Task: estimate the DFT (LDA) result for the (100) surface of rutile VO2 (space group P42/mnm) (11.3 Å film).
Answer: mean density of states in a window of roughly ±0.2 eV centred on EF 0.651 states/eV per atom, spin polarization near EF 15.07 % and highest spin magnetic moment among all atomic sites 1.102 μ_B

Task: estimate the r2SCAN+SOC result for a (110) film of Au3CuIn2 (about 8 Å thick, with Ga for the outermost In).
Answer: mean density of states in a window of roughly ±0.2 eV centred on EF 0.341 states/eV per atom

Q: What does optB88-vdW give for Cu3Au-type TaIr3 (1 1 1) (t_film = 6.8 Å)?
A: The mean density of states in a window of roughly ±0.2 eV centred on EF is 0.830 states/eV per atom.

Task: estimate the DFT-PBE result for Co1 Fe2 Ni1 (1 1 0) (space group P4/mmm) (t_film = 8.2 Å).
Answer: mean density of states in a window of roughly ±0.2 eV centred on EF 0.801 states/eV per atom and highest spin magnetic moment among all atomic sites 2.927 μ_B

Q: What does DFT-PBEsol give for Ag2 Ga1 Li1 (1 1 0) (space group Fm-3m) (t_film = 6.8 Å) (remark: doubtful)?
A: The mean density of states in a window of roughly ±0.2 eV centred on EF is 0.391 states/eV per atom.

Q: What does DFT (LDA) give for ordered Zr0.5Ti0.5N (11-20) (space group P-6m2) (t_film = 4.6 Å)?
A: The mean density of states in a window of roughly ±0.2 eV centred on EF is 0.682 states/eV per atom.

Task: estimate the DFT-PBEsol result for C1 Si3 (space group R3m).
Answer: mean density of states in a window of roughly ±0.2 eV centred on EF 0.223 states/eV per atom and mean Fermi velocity ⟨vF⟩ 8.119 10⁵ m/s

Task: estimate the DFT-PBE result for the (100) surface of LaCo2GeSi (space group I4mm) (4.0 Å film).
Answer: mean density of states in a window of roughly ±0.2 eV centred on EF 0.911 states/eV per atom

Task: estimate the DFT-PBEsol result for full-Heusler FeCo2Ge (1 1 0) (t_film = 6.0 Å) (remark: doubtful).
Answer: mean density of states in a window of roughly ±0.2 eV centred on EF 0.772 states/eV per atom

Q: What does DFT-r2SCAN give for Ge2 Si2 Ta1 Ti1 (space group C2)?
A: The mean density of states in a window of roughly ±0.2 eV centred on EF is 0.275 states/eV per atom.

Task: estimate the DFT-PBE result for rock-salt indium mononitride (1 1 0) (t_film = 8.2 Å).
Answer: mean density of states in a window of roughly ±0.2 eV centred on EF 0.273 states/eV per atom

Task: estimate the WC result for B2 ScAl (1 1 0) (t_film = 11.8 Å).
Answer: mean density of states in a window of roughly ±0.2 eV centred on EF 0.591 states/eV per atom

Q: What does rVV10 give for Al1 Co2 Fe1 (1 1 0) (space group P4/mmm) (t_film = 8.1 Å)?
A: The mean density of states in a window of roughly ±0.2 eV centred on EF is 0.626 states/eV per atom, the spin polarization near EF is -29.28 % and the highest spin magnetic moment among all atomic sites is 2.809 μ_B.

Task: estimate the DFT (LDA) result for the (10-10) surface of NiCoS2 (space group P-3m1) (8.7 Å film).
Answer: mean density of states in a window of roughly ±0.2 eV centred on EF 0.906 states/eV per atom

Q: What does DFT-PBEsol give for LaScSb (space group I4/mmm)?
A: The mean density of states in a window of roughly ±0.2 eV centred on EF is 1.468 states/eV per atom.

Q: What does DFT-PBEsol give for Cu1 Si2 Zr1 (1 0 0) (space group P4/nmm) (t_film = 7.4 Å) (remark: doubtful)?
A: The mean density of states in a window of roughly ±0.2 eV centred on EF is 0.553 states/eV per atom.